DFT results

Si substituting for P (next to 1 P) in Ba5P4 (Cmce) (1 in 16) was studied in r2SCAN, where its lattice constant a equals 16.74 Å, its lattice constant b equals 8.395 Å, its lattice constant c equals 8.483 Å, its mean distance from the doped site to its nearest neighbour equals 2.287 Å and its change in volume per atom equals 0.689 %. Fe on the Ir site (site 1 of 2) in Rh3Ir3Sc2B4 (P2/m, #10) (on 1 of 6 sublattice sites) was studied in PET-OMat-S (machine-learned potential), where its substitution energy equals 0.39 eV. O on the S site (next to 2 Mo and 1 W) in MoTiW2S8 (Pmm2, #25) (on 1 of 32 sublattice sites) was studied in r2SCAN (remark: doubtful: it includes the strain energy of another functional's geometry), where its substitution energy equals -1.12 eV. Within r²SCAN+SOC, Ge on the In site (site 1 of 2) in GaIn4ScN6 (P3, #143) (on 1 of 12 sublattice sites) (remark: doubtful: it includes the strain energy of another functional's geometry) is found to have a substitution energy of 0.17 eV. CdCu2SiS2Se2 (110) (Fmm2, #42) (11.1 Å thick film) was studied in HISS, where its ionization energy equals 6.64 eV. Within r2SCAN, CuIr3Hf4 (Pmm2, #25) is found to have a lattice constant a of 3.168 Å, a lattice constant b of 4.386 Å and a lattice constant c of 10.18 Å. Within PBEsol, Mn substituting for Cu in stannite Cu2HgSnSe4 (I-42m) (1 in 8) is found to have a substitution energy of 0.33 eV. Within PBEsol, Co3Si (001) (Cmcm, #63) (7.3 Å thick film) is found to have a surface energy of 2.88 J/m2.